## hydrolytic ring opening of the silicon nitride model cluster SiF<sub>2</sub>NH(SiH<sub>2</sub>NH) at the Si–N bond of SiF<sub>2</sub>-NH with H<sub>3</sub>PO<sub>4</sub> assistance in aqueous solution, associative pathway, 3 additional explicit waters, etchant concentration 1 mol/L
LC-ωPBE-D3(BJ)/SMD//B3LYP-D4 results
remark: this method missed its lab check
Gibbs energy of the third intermediate relative to the separated reactants (adduct, 25 °C): -44.9 kJ/mol
Gibbs energy of the fourth intermediate relative to the separated reactants (adduct, 25 °C): -37.7 kJ/mol
Gibbs energy of the fifth intermediate relative to the separated reactants (adduct, 25 °C): -30.1 kJ/mol
Gibbs energy of the fifth transition state relative to the separated reactants (Si-O breaks, 25 °C): -21.5 kJ/mol
Gibbs energy of the sixth intermediate relative to the separated reactants (adduct, 25 °C): -63.1 kJ/mol
Gibbs energy of the sixth transition state relative to the separated reactants (Si-N breaks, 25 °C): -57.7 kJ/mol

## cleavage of the SiF<sub>2</sub>-Si back bond (the Si-Si bond) by water with NH<sub>3</sub> as helper on an edge of a ten-atom Si cluster capped with H, representing a Si(100) face, in aqueous solution, associative pathway, 3 additional explicit waters, etchant concentration 1 mol/L
PBE0-D3(BJ)/SMD//B3LYP-D4 results
remark: this method missed its lab check
Gibbs energy of the third intermediate relative to the separated reactants (with the bond broken and a new group on the center, 25 °C): -2.8 kJ/mol
Gibbs energy of the fourth transition state relative to the separated reactants (H transfer, 25 °C): -0.1 kJ/mol
Gibbs energy of the product complex relative to the separated reactants (25 °C): -77.8 kJ/mol

## aqueous cleavage of the Si-O bond of SiF3-OAl(OH)3⁻ (a cluster model of a silicate of Al) by water, associative mechanism, in pure water, 3 extra water molecules treated explicitly
LC-ωPBE-D3(BJ)/SMD//B3LYP-D4 results
remark: this method missed its lab check; includes the metal's uptake of water; the metal may hold too few waters; forms with a further bridge, which can be much lower, were left out
Gibbs energy of the third intermediate relative to the separated reactants (adduct, 25 °C): 8.7 kJ/mol
Gibbs energy of the fourth transition state relative to the separated reactants (Si-O forms, 25 °C): 32.5 kJ/mol
Gibbs energy of the fourth intermediate relative to the separated reactants (adduct, 25 °C): 23.1 kJ/mol
Gibbs energy of the fifth intermediate relative to the separated reactants (adduct, 25 °C): 30.9 kJ/mol
Gibbs energy of the sixth transition state relative to the separated reactants (Si-O breaks, 25 °C): 49.7 kJ/mol
Gibbs energy of the product complex relative to the separated reactants (25 °C): 13.6 kJ/mol

## reaction of the HF<sub>2</sub>⁻ anion with Zr(OH)<sub>3</sub>–OZr(OH)<sub>3</sub> (model compound for ZrO<sub>2</sub>) that cleaves the Zr–O linkage in water, with 1 additional explicit H₂O, etchant 1 mol/L, path beginning with the incoming ligand binding to the metal
r2SCAN-D4/SMD//B3LYP-D4 results
remark: this method missed its lab check; includes the metal's uptake of water; the metal may hold too few waters; with so few waters the separated reactants lie too high, so the etchant seems too reactive; forms with a further bridge, which can be much lower, were left out
Gibbs energy of the third intermediate relative to the separated reactants (with the bond whole and a new group other than water on the metal, 25 °C): -116.4 kJ/mol
Gibbs energy of the product complex relative to the separated reactants (25 °C): -73.8 kJ/mol

## Si-O bond-breaking step in wet etching of Sn silicate by aqueous HF plus H<sub>3</sub>O⁺ (cluster model SiF<sub>3</sub>-OSn(OH)<sub>3</sub>), 3 extra explicit H2O, [preassociated etchant] = 1 M, associative mechanism
ωB97M-V/C-PCM//B3LYP-D4 results
remark: this method missed its lab check; includes the metal's uptake of water; the metal may hold too few waters; forms with a further bridge, which can be much lower, were left out
Gibbs energy of the third intermediate relative to the separated reactants (adduct, 25 °C): -64.3 kJ/mol
Gibbs energy of the fourth transition state relative to the separated reactants (Si-O breaks and H transfer, 25 °C): -34.8 kJ/mol
Gibbs energy of the product complex relative to the separated reactants (25 °C): -44.2 kJ/mol

## cleavage of the Hf–O bond by H<sub>2</sub>O<sub>2</sub> (O–O bond retained) in water for the Hf(OH)<sub>2</sub>F-OHf(OH)<sub>3</sub> cluster model of HfO<sub>2</sub>, 3 added explicit waters, c(etchant) = 1 mol/L, via initial addition of the new group to the metal
PBE0-D3(BJ)/SMD//B3LYP-D4 results
remark: this method missed its lab check; includes the metal's uptake of water; the metal may hold too few waters; forms with a further bridge, which can be much lower, were left out
Gibbs energy of the third intermediate relative to the separated reactants (with the bond whole and a new group other than water on the metal, 25 °C): -102.3 kJ/mol
Gibbs energy of the fourth transition state relative to the separated reactants (Hf-O breaks, 25 °C): -46.6 kJ/mol
Gibbs energy of the product complex relative to the separated reactants (25 °C): -71.5 kJ/mol

## acid-hydrolytic rupture of the Si–N linkage of Si(NHSiH<sub>3</sub>)<sub>2</sub>(NH<sub>2</sub>)-NHSiH<sub>3</sub> (a molecular model of silicon nitride) by H<sub>3</sub>O⁺ in aqueous media, associative pathway, 3 additional explicit waters, etchant concentration 1 mol/L
LC-ωPBE-D3(BJ)/SMD//B3LYP-D4 results
remark: this method missed its lab check
Gibbs energy of the third intermediate relative to the separated reactants (adduct, 25 °C): -20.0 kJ/mol
Gibbs energy of the fourth intermediate relative to the separated reactants (adduct, 25 °C): -26.4 kJ/mol

## aqueous-phase Si–N bond cleavage by H2O in the silicon nitride model cluster SiF<sub>3</sub>-NHSiH<sub>3</sub>, associative mechanism, in pure water, 2 extra water molecules treated explicitly
LC-ωPBE-D3(BJ)/SMD//B3LYP-D4 results
remark: this method missed its lab check
Gibbs energy of the third intermediate relative to the separated reactants (adduct, 25 °C): 15.4 kJ/mol
Gibbs energy of the fourth transition state relative to the separated reactants (H transfer, 25 °C): 18.9 kJ/mol
Gibbs energy of the fourth intermediate relative to the separated reactants (adduct, 25 °C): -19.3 kJ/mol
Gibbs energy of the product complex relative to the separated reactants (25 °C): -45.7 kJ/mol

## aqueous Si-O bond rupture in the Si(NH<sub>2</sub>)<sub>3</sub>-OSiH<sub>3</sub> cluster model of Si oxynitride with H<sub>3</sub>PO<sub>4</sub> and H<sub>3</sub>O⁺ as co-reactants, 3 extra explicit H2O, [preassociated etchant] = 1 M, associative mechanism
PBE0-D3(BJ)/SMD//B3LYP-D4 results
remark: this method missed its lab check
Gibbs energy of the third intermediate relative to the separated reactants (adduct, 25 °C): -137.5 kJ/mol
Gibbs energy of the fourth transition state relative to the separated reactants (Si-O breaks and H transfer, 25 °C): -66.0 kJ/mol
Gibbs energy of the product complex relative to the separated reactants (25 °C): -90.7 kJ/mol

## reaction of Si(OSiH<sub>3</sub>)<sub>2</sub>F–OSiH<sub>3</sub> (model compound for SiO<sub>2</sub>) with HF and the H<sub>3</sub>O⁺ ion that cleaves the Si–O linkage in water, 3 extra explicit H2O, [preassociated etchant] = 1 M, associative mechanism
r2SCAN-D4/SMD//B3LYP-D4 results
remark: this method missed its lab check
Gibbs energy of the third intermediate relative to the separated reactants (adduct, 25 °C): 54.3 kJ/mol

## the aqueous cleavage of the Hf-O bond of Hf(OH)3-OHf(OH)3 (a cluster model of HfO2) by HO2⁻ (keeping its O-O bond), 3 further explicit waters, etchant at 1 mol/L, a path on which the metal first binds the new group
PBE0-D3(BJ)/SMD//B3LYP-D4 results
remark: this method missed its lab check; includes the metal's uptake of water; the metal may hold too few waters; forms with a further bridge, which can be much lower, were left out
Gibbs energy of the third intermediate relative to the separated reactants (with the bond whole and a new group other than water on the metal, 25 °C): -123.5 kJ/mol
Gibbs energy of the fourth transition state relative to the separated reactants (Hf-O breaks, 25 °C): -86.8 kJ/mol
Gibbs energy of the product complex relative to the separated reactants (25 °C): -101.4 kJ/mol

## SiF<sub>3</sub>-NHSiH<sub>3</sub> + HF reaction in water (Si–N bond breaking, silicon nitride cluster model), associative pathway, 4 additional explicit waters, etchant concentration 1 mol/L
LC-ωPBE-D3(BJ)/SMD//B3LYP-D4 results
remark: this method missed its lab check
Gibbs energy of the third intermediate relative to the separated reactants (adduct, 25 °C): -55.5 kJ/mol
Gibbs energy of the fourth transition state relative to the separated reactants (Si-N breaks and H transfer, 25 °C): -6.6 kJ/mol
Gibbs energy of the product complex relative to the separated reactants (25 °C): -56.6 kJ/mol